Calculated properties

α-alumina (#167), N-Zr pair (N_O–Zr_Al), minimum-energy configuration at every charge state / HSE06 hybrid DFT (remark: not checked against measurements) / algebraically smallest eigenvalue of P_ij, the elastic dipole tensor, in the 0 charge state (positive if the crystal expands) 16.5 eV / P_2 (q = 0), elastic dipole tensor eigenvalue with P_1 ≤ P_2 ≤ P_3 (positive for expansion) 20.9 eV / elastic dipole tensor, max. principal value (q = 0, > 0 for expansion) 21.6 eV
wurtzite beryllium oxide, interstitial Hf atom (Hf_i), in the lowest-energy configuration along its migration path / HSE06 hybrid DFT (remark: a rival form or path lies close; not checked against measurements) / lowest diagonal component of the elastic dipole tensor in its principal axes, for charge state +4 and a Fermi level at the valence band edge (positive if it swells the crystal) 30.9 eV / intermediate principal value of the elastic dipole tensor (positive = expansive) for charge state +4, Fermi level at the VBM 33.4 eV / highest elastic dipole principal value for the defect with charge +4, Fermi level at the top of the valence band (expansion positive) 49.4 eV
monoclinic hafnium oxide, N-N pair (N_O–N_O), minimum-energy configuration at every charge state / DD-r2SCAN (remark: the supercell may bias an open shell's anisotropy; not checked against measurements) / lowest diagonal component of the elastic dipole tensor in its principal axes, for charge state +3 and a Fermi level at the valence band edge (positive if it swells the crystal) -0.4 eV / intermediate principal value of the elastic dipole tensor (positive = expansive) for charge state +3, Fermi level at the VBM 8.4 eV / highest elastic dipole principal value for the defect with charge +3, Fermi level at the top of the valence band (expansion positive) 9.0 eV
diamond cubic silicon (#227), Au-N pair (Au_Si–N_Si), minimum-energy configuration at every charge state / HSE06 hybrid DFT (remark: the spin is unsure) / algebraically smallest eigenvalue of P_ij, the elastic dipole tensor, in the 0 charge state (positive if the crystal expands) -15.7 eV / P_2 (q = 0), elastic dipole tensor eigenvalue with P_1 ≤ P_2 ≤ P_3 (positive for expansion) -15.7 eV / elastic dipole tensor, max. principal value (q = 0, > 0 for expansion) -1.6 eV
boron nitride (#216), Be-vacancy pair (Be_B–v_B), minimum-energy configuration at every charge state / DD-r2SCAN (remark: the spin is unsure; not checked against measurements) / algebraically smallest eigenvalue of P_ij, the elastic dipole tensor, in the 0 charge state (positive if the crystal expands) 7.8 eV / P_2 (q = 0), elastic dipole tensor eigenvalue with P_1 ≤ P_2 ≤ P_3 (positive for expansion) 15.5 eV / elastic dipole tensor, max. principal value (q = 0, > 0 for expansion) 15.6 eV
HfZrO4 (Pc), C on O's site next to W on Hf's site, an ordered alloy, in its lowest form at each charge / DD-r2SCAN (remark: the supercell may bias an open shell's anisotropy; not checked against measurements) / lowest diagonal component of the elastic dipole tensor in its principal axes, for charge state -1 and a Fermi level at the valence band edge (positive if it swells the crystal) 1.2 eV / intermediate principal value of the elastic dipole tensor (positive = expansive) for charge state -1, Fermi level at the VBM 6.4 eV / highest elastic dipole principal value for the defect with charge -1, Fermi level at the top of the valence band (expansion positive) 10.3 eV
zinc-blende GaAs (F-43m), N on As's site next to Sn on Ga's site, in its lowest form at each charge / r2SCAN meta-GGA (remark: the pair may not be bound) / lowest diagonal component of the elastic dipole tensor in its principal axes, for charge state +1 and a Fermi level at the valence band edge (positive if it swells the crystal) -7.6 eV / intermediate principal value of the elastic dipole tensor (positive = expansive) for charge state +1, Fermi level at the VBM -7.6 eV / highest elastic dipole principal value for the defect with charge +1, Fermi level at the top of the valence band (expansion positive) -6.7 eV
4H-silicon carbide, C-Ti pair (C_Si–Ti_Si), minimum-energy configuration at every charge state / HSE06 hybrid DFT (remark: not checked against measurements) / algebraically smallest eigenvalue of P_ij, the elastic dipole tensor, in the 0 charge state (positive if the crystal expands) -11.5 eV / P_2 (q = 0), elastic dipole tensor eigenvalue with P_1 ≤ P_2 ≤ P_3 (positive for expansion) -7.9 eV / elastic dipole tensor, max. principal value (q = 0, > 0 for expansion) -2.8 eV
diamond-cubic Ge (Fd-3m), S on Ge's site, in its lowest form at each charge / r2SCAN meta-GGA / algebraically smallest eigenvalue of P_ij, the elastic dipole tensor, in the 0 charge state (positive if the crystal expands) -2.5 eV / P_2 (q = 0), elastic dipole tensor eigenvalue with P_1 ≤ P_2 ≤ P_3 (positive for expansion) -2.5 eV / elastic dipole tensor, max. principal value (q = 0, > 0 for expansion) 9.8 eV
wurtzite gallium nitride, Be-Cd pair (Be_Ga–Cd_Ga), minimum-energy configuration at every charge state / DD-r2SCAN (remark: the pair may not be bound; not checked against measurements) / lowest diagonal component of the elastic dipole tensor in its principal axes, for charge state -2 and a Fermi level at the valence band edge (positive if it swells the crystal) 1.0 eV / intermediate principal value of the elastic dipole tensor (positive = expansive) for charge state -2, Fermi level at the VBM 2.0 eV / highest elastic dipole principal value for the defect with charge -2, Fermi level at the top of the valence band (expansion positive) 6.7 eV
rutile GeO2 (P42/mnm), As on Ge's site next to N on O's site, in its lowest form at each charge / DD-r2SCAN (remark: the supercell may bias an open shell's anisotropy; not checked against measurements) / lowest diagonal component of the elastic dipole tensor in its principal axes, for charge state +1 and a Fermi level at the valence band edge (positive if it swells the crystal) -2.3 eV / intermediate principal value of the elastic dipole tensor (positive = expansive) for charge state +1, Fermi level at the VBM 2.0 eV / highest elastic dipole principal value for the defect with charge +1, Fermi level at the top of the valence band (expansion positive) 5.7 eV
sphalerite (zinc sulfide), Cl-vacancy pair (Cl_S–v_S), minimum-energy configuration at every charge state / r2SCAN meta-GGA (remark: the pair may not be bound; not checked against measurements) / lowest diagonal component of the elastic dipole tensor in its principal axes, for charge state +3 and a Fermi level at the valence band edge (positive if it swells the crystal) 15.8 eV / intermediate principal value of the elastic dipole tensor (positive = expansive) for charge state +3, Fermi level at the VBM 16.7 eV / highest elastic dipole principal value for the defect with charge +3, Fermi level at the top of the valence band (expansion positive) 16.8 eV
C (Fd-3m), Sn on C's site next to interstitial H, in its lowest form at each charge / DD-r2SCAN (remark: the pair may not be bound) / lowest diagonal component of the elastic dipole tensor in its principal axes, for charge state -1 and a Fermi level at the valence band edge (positive if it swells the crystal) 43.9 eV / intermediate principal value of the elastic dipole tensor (positive = expansive) for charge state -1, Fermi level at the VBM 56.7 eV / highest elastic dipole principal value for the defect with charge -1, Fermi level at the top of the valence band (expansion positive) 91.8 eV
cubic Sc2O3 (Ia-3), Al on Sc's site next to N on O's site, in its lowest form at each charge / r2SCAN meta-GGA (remark: the supercell may bias an open shell's anisotropy; not checked against measurements) / lowest diagonal component of the elastic dipole tensor in its principal axes, for charge state +2 and a Fermi level at the valence band edge (positive if it swells the crystal) -8.2 eV / intermediate principal value of the elastic dipole tensor (positive = expansive) for charge state +2, Fermi level at the VBM -0.6 eV / highest elastic dipole principal value for the defect with charge +2, Fermi level at the top of the valence band (expansion positive) 7.1 eV
quartz (silica) (#154), P-S pair (P_Si–S_O), minimum-energy configuration at every charge state / HSE06 hybrid DFT (remark: the pair may not be bound; the supercell may bias an open shell's anisotropy; not checked against measurements) / lowest diagonal component of the elastic dipole tensor in its principal axes, for charge state +2 and a Fermi level at the valence band edge (positive if it swells the crystal) -4.2 eV / intermediate principal value of the elastic dipole tensor (positive = expansive) for charge state +2, Fermi level at the VBM -1.9 eV / highest elastic dipole principal value for the defect with charge +2, Fermi level at the top of the valence band (expansion positive) 4.3 eV
HfSiO4 (I41/amd), Ti on Hf's site next to a vacancy of O, in its lowest form at each charge / DD-r2SCAN (remark: not checked against measurements) / lowest diagonal component of the elastic dipole tensor in its principal axes, for charge state +2 and a Fermi level at the valence band edge (positive if it swells the crystal) -15.5 eV / intermediate principal value of the elastic dipole tensor (positive = expansive) for charge state +2, Fermi level at the VBM -7.0 eV / highest elastic dipole principal value for the defect with charge +2, Fermi level at the top of the valence band (expansion positive) 6.3 eV
beta-Ga2O3 (C2/m), Li on Ga's site next to Ti on Ga's site, in its lowest form at each charge / r2SCAN meta-GGA (remark: the supercell may bias an open shell's anisotropy; not checked against measurements) / lowest diagonal component of the elastic dipole tensor in its principal axes, for charge state +1 and a Fermi level at the valence band edge (positive if it swells the crystal) -0.5 eV / intermediate principal value of the elastic dipole tensor (positive = expansive) for charge state +1, Fermi level at the VBM 4.1 eV / highest elastic dipole principal value for the defect with charge +1, Fermi level at the top of the valence band (expansion positive) 8.6 eV
ZrSiO4 (I41/amd), N on O's site next to P on Si's site, in its lowest form at each charge / r2SCAN meta-GGA (remark: the supercell may bias an open shell's anisotropy; not checked against measurements) / lowest diagonal component of the elastic dipole tensor in its principal axes, for charge state +1 and a Fermi level at the valence band edge (positive if it swells the crystal) -2.4 eV / intermediate principal value of the elastic dipole tensor (positive = expansive) for charge state +1, Fermi level at the VBM 0.2 eV / highest elastic dipole principal value for the defect with charge +1, Fermi level at the top of the valence band (expansion positive) 3.1 eV
baddeleyite (zirconia), Al-C pair (Al_Zr–C_O), minimum-energy configuration at every charge state / DD-r2SCAN (remark: the supercell may bias an open shell's anisotropy; not checked against measurements) / lowest diagonal component of the elastic dipole tensor in its principal axes, for charge state +2 and a Fermi level at the valence band edge (positive if it swells the crystal) -4.0 eV / intermediate principal value of the elastic dipole tensor (positive = expansive) for charge state +2, Fermi level at the VBM -0.1 eV / highest elastic dipole principal value for the defect with charge +2, Fermi level at the top of the valence band (expansion positive) 7.7 eV
hexagonal La2O3 (P-3m1), Y on La's site next to Y on La's site, in its lowest form at each charge / HSE06 hybrid DFT (remark: the supercell may bias an open shell's anisotropy; not checked against measurements) / lowest diagonal component of the elastic dipole tensor in its principal axes, for charge state +1 and a Fermi level at the valence band edge (positive if it swells the crystal) -11.6 eV / intermediate principal value of the elastic dipole tensor (positive = expansive) for charge state +1, Fermi level at the VBM -7.7 eV / highest elastic dipole principal value for the defect with charge +1, Fermi level at the top of the valence band (expansion positive) -5.1 eV
wurtzite aluminum nitride, C-Ga pair (C_N–Ga_Al), minimum-energy configuration at every charge state / r2SCAN meta-GGA (remark: not checked against measurements) / lowest diagonal component of the elastic dipole tensor in its principal axes, for charge state -1 and a Fermi level at the valence band edge (positive if it swells the crystal) 1.8 eV / intermediate principal value of the elastic dipole tensor (positive = expansive) for charge state -1, Fermi level at the VBM 11.8 eV / highest elastic dipole principal value for the defect with charge -1, Fermi level at the top of the valence band (expansion positive) 11.8 eV
MgO (Fm-3m), N on O's site next to N on O's site, in its lowest form at each charge / r2SCAN meta-GGA (remark: the supercell may bias an open shell's anisotropy; not checked against measurements) / lowest diagonal component of the elastic dipole tensor in its principal axes, for charge state -1 and a Fermi level at the valence band edge (positive if it swells the crystal) 2.5 eV / intermediate principal value of the elastic dipole tensor (positive = expansive) for charge state -1, Fermi level at the VBM 8.3 eV / highest elastic dipole principal value for the defect with charge -1, Fermi level at the top of the valence band (expansion positive) 10.9 eV
C-type yttrium oxide, Sc replacing Y (Sc_Y), minimum-energy configuration at every charge state / HSE06 hybrid DFT (remark: the supercell may bias an open shell's anisotropy; not checked against measurements) / lowest diagonal component of the elastic dipole tensor in its principal axes, for charge state -1 and a Fermi level at the valence band edge (positive if it swells the crystal) -6.1 eV / intermediate principal value of the elastic dipole tensor (positive = expansive) for charge state -1, Fermi level at the VBM -4.2 eV / highest elastic dipole principal value for the defect with charge -1, Fermi level at the top of the valence band (expansion positive) -1.9 eV
disilicon dinitride oxide (#36), B-F pair (B_Si–F_O), minimum-energy configuration at every charge state / r2SCAN meta-GGA (remark: not checked against measurements) / algebraically smallest eigenvalue of P_ij, the elastic dipole tensor, in the 0 charge state (positive if the crystal expands) -6.8 eV / P_2 (q = 0), elastic dipole tensor eigenvalue with P_1 ≤ P_2 ≤ P_3 (positive for expansion) -3.2 eV / elastic dipole tensor, max. principal value (q = 0, > 0 for expansion) 4.6 eV